compound & system & functional & remark & result \\
\hline
H at a subsurface interstitial site of the Si/Ti-terminated TiSi(210) surface & axes b < c < a, 1.0 H atoms/nm², most stable site 2.15 to 4.3 Å deep & rev-vdW-DF2 & - & h_H above the clean-surface top atomic plane -4.14 angstrom; distance from the hydrogen atom to its nearest titanium neighbor 1.97 angstrom; distance from the hydrogen atom to its nearest silicon neighbor 2.40 angstrom; net charge on hydrogen (Bader partitioning) -0.52 e \\
Mo(100) with subsurface interstitial H & H areal density 1.3 nm⁻², energetically preferred site between 2.15 and 4.3 Å deep & rev-vdW-DF2 & - & h_H above the clean-surface top atomic plane -4.58 angstrom; distance from the hydrogen atom to its nearest molybdenum neighbor 1.83 angstrom; net charge on hydrogen (Bader partitioning) -0.48 e \\
single H-for-Rh substitution 0.5 Å deep in Si-terminated RhSi(011) (MnP prototype) & lattice parameters b < a < c, off-centre H in the vacancy, with vacancy formation & rev-vdW-DF2 & metastable, as the impurity lies lower away from the site & h_H above the clean-surface top atomic plane -0.33 angstrom; off-site displacement of H 1.23 angstrom; distance from the hydrogen atom to its nearest rhodium neighbor 1.69 angstrom; distance from the hydrogen atom to its nearest silicon neighbor 1.85 angstrom; net charge on hydrogen (Bader partitioning) -0.26 e; maximum host-atom displacement 0.28 angstrom \\
substitutional H on a top-layer Si site of the Si/Ti-terminated C54 TiSi2(131) surface & axes a < b < c, H sits at the side of the vacancy, whose formation is included & rev-vdW-DF2 & - & h_H above the clean-surface top atomic plane 0.78 angstrom; off-site displacement of H 1.89 angstrom; distance from the hydrogen atom to its nearest titanium neighbor 1.90 angstrom; net charge on hydrogen (Bader partitioning) -0.57 e; maximum host-atom displacement 0.11 angstrom \\
Pd(100) with one Pd atom 1.9 Å below the surface replaced by H & H at the vacancy edge, cost of creating the vacancy included & rev-vdW-DF2 & - & h_H above the clean-surface top atomic plane 0.25 angstrom; off-site displacement of H 2.18 angstrom; distance from the hydrogen atom to its nearest palladium neighbor 1.94 angstrom; net charge on hydrogen (Bader partitioning) -0.07 e; maximum host-atom displacement 0.11 angstrom \\
H-doped stepped Rh(211) (one dopant atom on the Rh site 0.7 Å below the surface) & H at the vacancy edge, cost of creating the vacancy included & rev-vdW-DF2 & - & h_H above the clean-surface top atomic plane -0.10 angstrom; off-site displacement of H 1.95 angstrom; distance from the hydrogen atom to its nearest rhodium neighbor 1.74 angstrom; net charge on hydrogen (Bader partitioning) -0.12 e; maximum host-atom displacement 0.11 angstrom \\